r2SCAN on r2SCAN+rVV10 geometries gives HfS2 (P-3m1) with Nb on 2.08% of the Hf sites (3.1×10²⁰ cm⁻³) (bulk layered crystal, periodic array of neutral dopants, at the undoped r2SCAN+rVV10 lattice, site symmetry 2/m, no spin-orbit coupling) (remark: not checked against measurements; another form is close in energy, and other methods may prefer it) a Nb contribution to the conduction band minimum of 9.7 % and a minority-minus-majority spin splitting of the conduction band minimum (CBM) of -0.097 eV.